With r2SCAN+rVV10//rev-vdW-DF2, we obtain for SiHCl2 adsorbed on Ru/Si-terminated CsCl-type RuSi(110) precovered with 3.1 PF3 per nm² (0.97 nm² cell) (remark: the same calculation in rev-vdW-DF2 missed its lab check on clean surfaces) a ΔE_form with HCl, SiH4 and H2 gases as the energy reference of -2.96 eV and an adsorption energy relative to that on the clean surface (positive = destabilized) of 0.32 eV. Calculations on an Al vacancy near the Si3N4/polar-Al0.25Ga0.75N interfaces (3.9 Å into the Al0.25Ga0.75N from interface 2, the N face, (000-1), of Al0.25Ga0.75N against Si3N4, at a site bonded to 4 N, Fermi level at the VBM of Al0.25Ga0.75N, against fcc Al) with HSE06 (remark: one site in one model; the defect moves or rebonds away from this site; not converged with the cell's size; a hybrid's energy for a metal is a doubtful reference; not checked against measurements) yield a formation energy for a defect charge of -3 of 15.51 eV. With HISS, we obtain for Ga at the Si site near the SiO2-on-GaN polar-face interfaces (5.7 Å into the amorphous SiO2 from interface 2, the N face, (000-1), of GaN against SiO2, at a site bonded to 4 O, Fermi level at the VBM of GaN, against α-Ga and Si) (remark: one site in one model; a hybrid's energy for a metal is a doubtful reference; not checked against measurements) a formation energy for a defect charge of 0 of 5.98 eV and a formation energy for a defect charge of -1 of 6.91 eV. With r2SCAN+rVV10//rev-vdW-DF2, we obtain for SiFI2* on Si-terminated ZrSi2(021) (c < a < b) (remark: the same calculation in rev-vdW-DF2 missed its lab check) an energy of formation from HF(g), SiH4(g), HI(g) and H2(g) of -3.99 eV. Calculations on a single arsenic vacancy near the interface of fully strained In0.5Al0.5As on (001)-oriented In0.5Ga0.5As (8.1 Å into the In0.5Al0.5As from interface 2, at a site bonded to 2 Al + 2 In, Fermi level at the VBM of In0.5Ga0.5As, against grey As) with HSE06 (remark: one site in one model; the defect moves or rebonds away from this site; not converged with the cell's size; not checked against measurements) yield a formation energy for a defect charge of -3 of 6.50 eV. Calculations on self-trapped holes (a peroxide at charge +2) in amorphous Ga-Zn oxide (Ga:Zn = 1:5) (on atoms a few Å around a VBM O site, original O–Zn distances 1.90, 1.98, 1.98, 2.01 Å, E_F = CBM, perfect-film reference) with HSE06 (relaxed in HSE06) (remark: a learned potential made the glass; not checked against measurements, and a related check on crystals missed; one site in one model) yield an energy of formation for charge state +2 of 3.44 eV. Calculations on SiHCl2 on the Ni-terminated (100) surface of δ-Ni2Si (axes b < a < c) bearing 2.9 PF3 species per nm² (slab area 1.05 × 10⁻¹⁴ cm² per cell) with rev-vdW-DF2 (remark: this method missed its lab check on clean surfaces; the layer rearranges into a higher form than its reference, and a lower one may exist) yield a ΔE_form with HCl, SiH4 and H2 gases as the energy reference of -3.17 eV and an adsorption energy relative to that on the clean surface (positive = destabilized) of 0.21 eV. With HSE06, we obtain for the C interstitial near the SiO2/4H-SiC(11-20) interface (2.5 Å into the amorphous SiO2 from interface 2, bonded to 2 O + 1 Si at charge +2, bonded to 2 O + 1 Si at charge -2, Fermi level at the VBM of 4H-SiC, against graphite) (remark: one site in one model; includes a wider rearrangement of the stack; not checked against measurements) a formation energy for a defect charge of 0 of 3.00 eV. Calculations on the cyclopentadienyl complex Al(CH3CH(CH2)CH3)2Cp adsorbed on the Al-terminated (100) surface of NiAl with RPBE//rev-vdW-DF2 (remark: the same calculation in rev-vdW-DF2 missed its lab check; a bond is so stretched that an adsorbate may be little more than its pieces; an adsorbate's ring lies on the surface, and has nearly left its metal) yield a formation energy E_f with respect to Al(CH3CH(CH2)CH3)2Cp(g) of -0.83 eV and an E_form (ref. Al(s), CH4(g), H2(g)) of 12.03 eV. With optB88-vdW//rev-vdW-DF2, we obtain for SiH3SiH2 adsorbed on Ni/Si-terminated NiSi(111) precovered with 1.9 dmap per nm² (1.54 nm² cell, dmap: 1-dimethylamino-2-propoxide) (remark: the same calculation in rev-vdW-DF2 missed its lab check on clean surfaces; the layer has a lower arrangement that the search missed) a formation energy relative to SiH4(g) and H2(g) of -0.90 eV. Calculations on adsorbed CH3C(CH3)NCCHN on Co/Si-terminated CoSi2(110) with optB88-vdW//rev-vdW-DF2 (remark: the same calculation in rev-vdW-DF2 missed its lab check) yield a ΔE_form with CH4, NH3 and H2 gases as the energy reference of 4.77 eV. With RPBE//rev-vdW-DF2, we obtain for single O atom adsorbed on Ir(211) with 1.6 preadsorbed hexafluoroacetylacetonate ligands per nm² (1.82 nm² cell, hfac: hexafluoroacetylacetonate) (remark: the same calculation in rev-vdW-DF2 missed its lab check on clean surfaces) a formation energy relative to H2O(g) and H2(g) of 0.21 eV. With r2SCAN+rVV10//rev-vdW-DF2, we obtain for AlH2Cp adsorbed on Al-terminated Ni2Al3(10-11) (remark: the same calculation in rev-vdW-DF2 missed its lab check; an adsorbate's ring lies on the surface, and has nearly left its metal) a formation energy (against AlH2Cp(g)) of -2.65 eV and an E_form (ref. Al(s), CH4(g), H2(g)) of 4.76 eV. With optB88-vdW//rev-vdW-DF2, we obtain for RhCl(CO) on MnP-type RhSi(011) (axes b < a < c), Si termination, precovered with 3.8 Cl per nm² (slab area 1.58 × 10⁻¹⁴ cm² per cell) (remark: the same calculation in rev-vdW-DF2 missed its lab check on clean surfaces) a formation energy (reference states: Rh(s), CH4(g), H2O(g), HCl(g), H2(g)) of 0.12 eV. With HISS, we obtain for interstitial hydrogen near the interface between amorphous Y2O3 and the underlying amorphous SiO2 (5.6 Å into the amorphous Y2O3 from interface 2, bonded to 1 O + 1 Y at charge +1, bonded to 4 Y at charge -2, Fermi level at the VBM of amorphous Y2O3, against H2 molecules) (remark: one site in one model; not checked against measurements) a formation energy for a defect charge of +1 of -3.33 eV. Calculations on NH2 on the Si-terminated (10-12) surface of NbSi2 precovered with 5.9 N/nm² (slab area 1.53 × 10⁻¹⁴ cm² per cell) with RPBE//rev-vdW-DF2 (remark: the same calculation in rev-vdW-DF2 missed its lab check on clean surfaces; the surface itself rearranges; the layer has a lower arrangement that the search missed) yield a formation energy relative to NH3(g) and H2(g) of -0.71 eV and an adsorption energy relative to that on the clean surface (positive = destabilized) of 0.09 eV.